Calculated properties

Formula  Symmetry  System  Theory  Result
orthorhombic Si₂CGe  Pmm2, #25  gallium atom occupying a silicon lattice site (next to 2 Ge and 2 Si), 1 in 16  PBE  lattice constant a 3.238 Å; lattice constant b 3.708 Å; lattice constant c 5.270 Å; mean distance from the doped site to its 4 nearest neighbours 2.445 Å; change in volume per atom -0.514 %
(11-20)-oriented trigonal Ga₂AlP₂As surface  P3m1, #156  7.9 Å film  r²SCAN  ionization energy 5.61 eV
rhombohedral CsLaNF  R3m, #160  -  RPBE  energy of formation -1.93 eV/atom
monoclinic calcium metavanadate (CaV₂O₆)  C2/m, #12  neutral oxygen vacancy (site 1 of 3), 27-atom cell  PBE  mean outward shift of the defect site's first shell of neighbours 0.117 Å; largest shift of a host atom 0.250 Å